Crystal	Symmetry	Case	Theory	Remark	Isotropic ²⁹Si hyperfine parameter A$_{iso}$ [MHz]	b(²⁹Si) (A∥ = a + 2b) [MHz]
diamond cubic Si	Fd-3m	Au on Si's site next to interstitial F, charge +1, spin 1/2, about Cs symmetry, nucleus: Si with 4 Si at 2.35 to 2.36 Å, 3.69 Å from the atom with the most spin, mean of 2 alike	hybrid DFT (HSE06)	the isotropic part lacks core polarization	-15.7	-2.86
4H-SiC	P63mc	F on C's site next to a vacancy of Si, 4H polytype, charge +2, spin 3/2, on the hexagonal site of Si and the quasi-cubic site of C, about Cs symmetry, nucleus: Si with 4 C at 1.85 to 1.90 Å, 1.85 Å from the atom with the most spin, mean of 2 alike, the higher in isotropic coupling's size of 2 such	PBEsol on HSE06 geometries	a state with opposed spins is lower; not HSE06's ground state; the isotropic part lacks core polarization	8.55	-0.12
beta-Si$_3$N$_4$	-	Ti$_{\mathrm{Si}}$, charge -2, spin 1, about Cs symmetry, nucleus: Si with 4 N at 1.63 to 1.76 Å, 3.0 Å from the atom with the most spin, mean of 2 alike	r2SCAN on HSE06 geometries	the isotropic part lacks core polarization	-23.8	-0.89
alpha-quartz SiO$_2$	-	nearest-neighbor Ga$_{\mathrm{Si}}$–N$_{\mathrm{O}}$ pair, charge -1, spin 1/2, about C1 symmetry, nucleus: Si with 3 O at 1.62 to 1.63 Å and 1 N at 1.69 Å, 1.69 Å from the atom with the most spin	DD-PBE0 on HSE06 geometries	the isotropic part lacks core polarization	46.8	1.34